DFT results

monoclinic ordered Ga0.375Al0.625P0.125As0.875 (space group No. 6), -1.6% [001] uniaxial strain
functional: PBEsol
calculated lowest direct bandgap: 0.938 eV

HfTiVN4 (space group Cmc21)
functional: r2SCAN
D(E) averaged from about 0.4 eV below to about 0.4 eV above E_F: 0.287 states/eV per atom

orthorhombic Ga4Al3P2As5 (space group No. 44)
functional: HSE06
calculated lowest direct bandgap: 2.091 eV

trigonal K2AgF3 (space group No. 164)
functional: RPA@r²SCAN
formation energy: -2.3 eV/atom

Ta2W3C2N3 (space group Amm2), -1.5% biaxial strain in the (010) plane
functional: PBEsol
E(ε) − E(0): 13.86 meV atom⁻¹
mean in-plane normal stress in the tension-positive convention: -14.24 GPa

orthorhombic TaWIr3Co3 (space group No. 38), P = 5 GPa
functional: PET-OMat-S (machine-learned potential)
atomic volume: 13 Å3/atom

rhombohedral Ga4N3P (space group No. 160), P = 8 GPa
functional: HSE06
calculated bandgap energy: 0.0 eV

monoclinic CsAlSe2 (space group No. 15)
functional: SOGGA
remark: without LO-TO splitting
highest phonon wavenumber at q = 0 (without LO–TO splitting): 436 cm^-1

tetragonal Ti2WMn3 (space group No. 123)
functional: MACE-MPA-0 (machine-learned potential)
Voigt–Reuss–Hill shear modulus: 89.00 GPa
Young's modulus (Voigt–Reuss–Hill average): 235.8 GPa
elastic stiffness constant C11: 385.9 GPa
elastic stiffness constant C12: 138.7 GPa
elastic stiffness constant C13: 146.5 GPa
elastic stiffness constant C33: 383.4 GPa

monoclinic In3BNAs3 (space group No. 8)
functional: PBEsol
D(E) averaged from about 0.2 eV below to about 0.2 eV above E_F: 0.195 states/eV per atom

orthorhombic TiNiSi4 (space group No. 22), fixed TiNiGe4 cell
functional: vdW-DF
D(E) averaged from about 0.2 eV below to about 0.2 eV above E_F: 0.566 states/eV per atom

monoclinic Ta2Nb4As3P3 (space group No. 8)
functional: WC
remark: doubtful: it includes the strain energy of another functional's geometry
formation energy: -0.9 eV/atom